DFT results

## second transition state in the aqueous cleavage of the Si-H bond of SiH2(OH)-H by water, 3 further explicit waters, in pure water, associative path; at this point: Si-H breaks and H transfer
B3LYP-D4/C-PCM results
Si–H_LG distance (LG: leaving group): 1.703 Å
magnitude of the imaginary vibrational frequency: 1014 cm-1